- CrHfN (P4/nmm, #129), [001] axis strained uniaxially by +2%: BLYP density of states within about 0.2 eV of the Fermi level 0.538 states/eV per atom, energy relative to the unstrained cell 3.932 meV/atom, uniaxial stress, positive in tension 5.418 GPa